DFT results

r2SCAN+D3(BJ)-ATM gives a neutral P vacancy (site 2 of 6) in In3AlNP3 in R3m (48-atom cell) a calculated electronic gap between occupied and empty levels of 0.000 eV.
r2SCAN meta-GGA gives BaSr2Fe2SnO9 in P-3m1, trigonal a V/N of 12.3 Å³/atom.
LAK gives a neutral As vacancy (V(As)) in half-Heusler ZrIrAs (48-atom cell, from the pure elements) (remark: doubtful: it includes the strain energy of another functional's geometry) a defect formation energy of 4.66 eV.
MACE-MPA-0 (machine-learned potential) predicts that a neutral Mo vacancy (V(Mo)) (site 1 of 3) in NbMo11Al4 in I-42m, tetragonal (32-atom cell, from the pure elements) has a defect formation energy of 2.72 eV.
HSE06 hybrid DFT predicts that Be substituting for Si in alpha-quartz SiO2 in P3221 (1 in 9) has a unit-cell edge length c of 5.375 Å, a ⟨d⟩ from the doped site to its 4 NNs of 1.584 Å and a volume change per atom of 2.569 %.
r2SCAN meta-GGA predicts that W substituting for Nb (site 2 of 2) in Hf2Nb3C5 in C2/m (1 in 9) has a substitution energy E_sub of 1.65 eV.
MACE-MPA-0+D3(BJ) (machine-learned potential) predicts that HfSeHBr in R3m, rhombohedral has a formation energy per atom of -1.29 eV per atom.
r2SCAN meta-GGA predicts that neutral Zn on the Ti site (Zn(Ti)) (14-fold site) in Ti4ZnN2 in Cmcm, orthorhombic (42-atom cell) has a near-Fermi-level density of states (DOS, window half-width ≈ 0.4 eV) of 0.453 states/eV per atom.
mBEEF gives the (1 0 0) surface of NbWMo4 in Cmm2, orthorhombic (7.9 Å film) an electron work function of 3.88 eV.
vdW-DF2 gives MgZnC2N4 in P2/m, monoclinic a V/N of 11.5 Å³/atom.
PBEsol+DMFT predicts that Co substituting for Pt in CaPtIn5 in P4/mmm (1 in 4) has a largest long-lived d-shell local moment in the paramagnetic state of 0.193 μB and a maximum equal-time d-shell moment of 1.402 μB.
HSE06 hybrid DFT gives neutral S on the Se site (S(Se)) (site 2 of 2) in Cd5S2Se3 in C2, monoclinic (40-atom cell) an average outward breathing displacement of the defect's nearest neighbours of -0.086 Å and a maximum change in position of a host atom of 0.087 Å.